| crystal | symmetry | theory | remark | Hf6HgBi2–Hf6HgPb2 mixing energy (P-62m endmembers as reference) [meV atom⁻¹] |
|---|---|---|---|---|
| Hf6HgBiPb | P-6 | HSE06 | doubtful | -0.963 |